First-principles data

compound  space group  functional  remark  surface energy σ [J m-2]
Ag₂CdGeTeSe₃(001) surface  Cm, #8  r2SCAN+rVV10  may be polar  0.83
Sr₈V₆O₁₉(001) surface  C2/m, #12  r2SCAN meta-GGA  -  0.99
Zr₇Pt₁₀(010) surface  Cmce, #64  r2SCAN meta-GGA  -  1.86
Rh₂GaGe₂(01-11) surface  P-3m1, #164  r2SCAN meta-GGA  -  1.01